DFT results

Calculations on In2Au2Pd (P-3m1) with MACE-MPA-0 (machine-learned potential) yield a lowest optical phonon frequency at Γ (imaginary shown as negative) of 37.76 cm^-1.
Calculations on half-Heusler IrZrSb with DFT (r2SCAN) yield an average volume per atom of 21.1 Å3/atom.
With PBEsol+U, we obtain for tetragonal AuBaSeF (P4/nmm) a conduction-band effective mass of 0.20 mₑ.
With LDA (VWN), we obtain for trigonal Mo2WSe2Te4 (P3m1) (biaxially strained by +2% in the (0001) plane) a calculated electronic band gap of 0.30 eV.
With PET-OMat-S (machine-learned potential), we obtain for Mg2Sc2Ag3Zn (P-4m2) a bulk modulus of 71 GPa.
With MACE-MPA-0 (machine-learned potential), we obtain for orthorhombic Al6Ga3ZrHf2 (Fmmm) an average volume per atom of 17.0 Å3/atom.
With hybrid DFT (HSE06), we obtain for tetragonal Ga3IrLa (I4mm) (remark: without LO-TO splitting) a highest-frequency Γ mode without LO–TO splitting of 230 cm^-1.
With GAM, we obtain for ZrGa7 (Fm-3m) an E_form of -0.40 eV atom⁻¹.
With HSE06+D3(BJ), we obtain for monoclinic PtSnS2Se2 (C2/m) (+1.6% axial strain in the [001] direction) a calculated smallest valence-to-conduction band gap at the same k-point of 1.651 eV, a total energy per atom referenced to zero strain of 2.230 meV/atom and an applied uniaxial stress (σ > 0 for tension) of 2.087 GPa.
Calculations on Sc2YN3 (P21/m) with DFT (PBEsol) yield a G_VRH of 144.9 GPa, a Young's modulus (Voigt–Reuss–Hill average) of 347.6 GPa, an isotropic Poisson ratio (VRH) of 0.199, a longitudinal sound velocity vl (polycrystalline) of 8.789 km/s, a vt (polycrystal) of 5.386 km/s and an elastic Debye temperature θD of 768.2 K.
With GW (G0W0 from r2SCAN), we obtain for orthorhombic AuLaS2 (Pnnm) a calculated smallest valence-to-conduction band gap at the same k-point of 2.387 eV.
Calculations on beta-gallium(III) nitride (sheared by +1.5% between the [110] and [001] axes) with DFT (r2SCAN) yield a static εr of 10.0. As measured, unstrained GaN (zincblende, F-43m) has a static permittivity of 9.3.
With PET-OMAD-S (machine-learned potential), we obtain for tetragonal Pt3YB (P4mm) an elastic stiffness coefficient c44 of 49.03 GPa, an isotropic Poisson ratio (VRH) of 0.359, a longitudinal sound velocity vl (polycrystalline) of 4.274 km/s, a vt (polycrystal) of 2.003 km/s and an elastic Debye temperature θD of 269.4 K.
Calculations on cubic GaAg3 (Pm-3m) (biaxially strained by -0.8% in the (111) plane) with DFT (r2SCAN) (remark: without LO-TO splitting) yield a highest-frequency Γ mode without LO–TO splitting of 168 cm^-1.
Calculations on CrRh2 (Immm) with DFT (PBEsol) (remark: not the ground state; doubtful) yield an E_form of -0.05 eV atom⁻¹.
Calculations on cubic FeLaSr2O6 (Fm-3m) with HSEsol (remark: not the ground state) yield an average volume per atom of 13.7 Å3/atom.